Computed values

We ran r2SCAN on CaBiO3 (space group P21/c) and found that its volume is 14.4 Å³/atom.